{"formula": "CsKRb2Te2", "sg": "P-3m1, No. 164", "xc": "r2SCAN", "ε(0)": 13.3}
{"formula": "zinc-blende magnesium telluride", "case": "+2% uniaxial strain along [001]", "xc": "PBEsol", "ε(0)": 7.9, "expt.": "unstrained MgTe (β, wurtzite, P63mc): static permittivity 6.1"}
{"formula": "B1 calcia", "xc": "r2SCAN", "ε(0)": 14.0, "expt.": "static permittivity 11.6"}
{"formula": "hexagonal zinc metatitanate", "case": "+0.75% uniaxial strain along [0001]", "xc": "PBEsol", "ε(0)": 26.3, "expt.": "unstrained ZnTiO3 (R-3): static permittivity 21 (ceramic, microwave frequency)"}
{"formula": "Be4S3O", "sg": "P-43m, No. 215", "xc": "AM05", "ε(0)": 8.5}
{"formula": "scheelite lutetium orthovanadate", "case": "-0.5% biaxial strain in the (110) plane", "xc": "r2SCAN", "ε(0)": 15.8}
{"formula": "Sc2BiSb5S12", "sg": "P1, No. 1", "xc": "r2SCAN", "ε(0)": 28.2}
{"formula": "CaCdZn2S4", "sg": "Amm2, No. 38", "xc": "PBEsol", "ε(0)": 9.0}